Within r2SCAN, BaSr₄H₁₀ (R3̄m) is found to have an energy of formation of -0.62 eV/atom.